Computed values

Compound; Symmetry; System; Method; Remark; WF [eV]; experiment
SnZr2(100) slab; P4/nmm, #129; 6.1 Å thick layer; PBEsol; -; 3.62; -
AgPd5(110) slab; P4/mmm, #123; 11.7 Å thick layer; r2SCAN; -; 4.95; -
Mg3IrGa3Ge2; P-62m; (10-10) surface, 11.8 Å film; PBEsol; -; 3.92; -
ScAgGa; -; (100) film, about 9 Å thick ({11-20} on the underlying hexagonal axes), with Mg for the outermost Ag; HSE03; -; 4.09; -
Pt2CoW(100) slab; I4/mmm, #139; 5.7 Å thick layer; r2SCAN+rVV10; -; 5.27; -
CrSi(001) slab; P4/nmm, #129; 10.3 Å thick layer; LDA; -; 4.21; CrSi (P213): work function 3.47 eV (298 K)
Sn2Ag2Ba3; -; (001) slab, thickness t ≈ 8 Å (ordered-cell indices), Si substitution at the outermost Sn sites; rMS-RPBEl; -; 2.01; -
NbMoVS6; -; neutral point defect Va(S) (next to 1 Nb and 2 V) in a sheet, 27-atom simulation cell; LDA; doubtful; 5.88; -
In2AuNi2(101) slab; P4/mbm, #127; 12.0 Å thick layer; r2SCAN+rVV10; -; 4.46; -
Fe2BaSi2(101) slab; I4/mmm, #139; 3.8 Å thick layer; r2SCAN; doubtful; 4.61; -
Ga2CuPd3(110) slab; P4/mmm, #123; 4.4 Å thick layer; PBEsol; doubtful; 4.80; -
BiCdSb(11-20) slab; P3m1, #156; 12.8 Å thick layer; MS-PBEl; -; 4.18; -
MgScPt; P-62m; (10-10) surface, 18.4 Å film; r2SCAN; -; 3.43; -
BiSrAs(001) slab; Cmcm, #63; 8.7 Å thick layer; PBEsol; doubtful: the cells may differ in a second way, such as a distortion that only some of them made, so their differences needn't come from the stated change; 3.48; -
Ti2ZnAl; P4/mmm; (110) surface, 3.9 Å film; HSE06; -; 3.88; -
AlScGe(010) slab; Cmcm, #63; 4.9 Å thick layer; r2SCAN; -; 3.41; -
AlPtSr2(11-20) slab; R3m, #160; 10.8 Å thick layer; r2SCAN+SOC; -; 2.86; -
PdCrAs(010) slab; Pnma, #62; 3.8 Å thick layer; r2SCAN+rVV10; -; 4.69; -
TaB2(100) slab; I41/amd, #141; 6.4 Å thick layer; HSE06; -; 5.32; TaB2 (P6/mmm): work function 4.06 eV (extrapolated to 0 K from linear high-temperature dependence)
TaHf2S4Se2; C2/m, #12; isolated sheet, 2 layers thick; rVV10; -; 5.29; -
Co2CuAl3; P4/mmm; (110) surface, 4.0 Å film; r2SCAN; -; 4.71; -
ZnCa(11-20) slab; R-3m, #166; 10.9 Å thick layer; HSEsol; -; 3.25; -
AlPtSc(001) slab; Pnma, #62; 11.3 Å thick layer; r2SCAN+SOC; -; 3.59; -
Sn2Ag2Ba(100) slab; I4/mmm, #139; 9.6 Å thick layer; PBEsol+D3(BJ); -; 3.75; -
Sn4Au2PdCo(010) slab; C2/m, #12; 10.3 Å thick layer; HSE06; -; 4.55; -
CoPS3; C2/m; sheet, 2 layers; LDA; -; 5.05; -
SbTeCl; P3m1, #156; isolated sheet, 3 layers thick; rVV10; doubtful; 6.93; -
NiSn2; Pnma; (010) surface, 6.0 Å film; TM; -; 4.21; -
Zr2C(10-11) slab; R-3m, #166; 11.3 Å thick layer; PBEsol; -; 3.23; -
Zr2Hf3S9Te; -; point defect Sb(S) (site 3 of 9) in a sheet, substitution level 1/18; r2SCAN; -; 5.70; -
SnGaTe; R-3m, #166; isolated sheet, 1-layer-thick film; vdW-DF3-opt1; -; 4.44; -
TaVCSe2; -; point defect Br(Se) (next to 3 Ta) in a sheet, Br doping level: 5.56%; GAM; doubtful; 4.39; -